First-principles data

hydroxylated monoclinic HfO$_2$(-111) slab carrying 2.3 terminal OH groups, 2.3 bridging OH groups and 2.3 H$_2$O molecules per square nanometer of surface, F atom (bonded to Hf of the surface) of reacted NF3 (split into FNO (with O from the slab, with no bond to the surface) and 2 × F (on Hf)), coverage 0.76 per nm²
functional: PBEsol ΔSCF on r2SCAN+rVV10 geometries
remark: its lab check passed, but had no case like this; other products may be lower
F 1s binding energy (referenced to the vacuum level of the adsorbate-free surface, calibrated to one measured line): 688.59 eV